Calculated properties

| compound | space group | case | functional | IP [eV] |
|---|---|---|---|---|
| Hg<sub>2</sub>CdS<sub>3</sub> | No. 156 | (11-20) slab, 6.3 Å slab | PBE | 5.70 |